{"formula": "oxygen-vacancy–hydrogen complex near the interface of an amorphous ZrO2 film on amorphous Al2O3", "case": "a-Al2O3 side of interface 1, d = 5.2 Å", "xc": "r2SCAN", "remark": "one site in one model; includes a wider rearrangement of the stack; not checked against measurements", "passivation energy with respect to molecular H2 for E_F at midgap of amorphous ZrO2 (exothermic < 0) [eV]": -1.69}
{"formula": "V_O + 2 H near the a-HfO2/a-SiO2 interface", "case": "a-HfO2 side of interface 1, d = 2.0 Å", "xc": "HSE06", "remark": "one site in one model; the defect moves or rebonds away from this site; a lower structure may be missing; not checked against measurements", "passivation energy with respect to molecular H2 for E_F at midgap of amorphous HfO2 (exothermic < 0) [eV]": -0.09}